First-principles data

HSE06 predicts that substitutional Cd on the Ga site next to substitutional F on the N site in hexagonal gallium mononitride (charge 0, spin 1/2, about C1 symmetry, nucleus: N with 4 Ga at 1.93 to 1.95 Å, 1.94 Å from the atom with the most spin, the lower in isotropic coupling's size of 2 such) (remark: this charge is never the stable one) has a ¹⁴N HFC principal value A_ii (lowest in magnitude) of 27.4 MHz, an intermediate-magnitude principal value of the ¹⁴N hyperfine tensor of 27.6 MHz, a largest-magnitude principal value of the ¹⁴N hyperfine tensor of 36.6 MHz and a core-polarization contribution to the ¹⁴N isotropic hyperfine coupling constant of -2.50 MHz.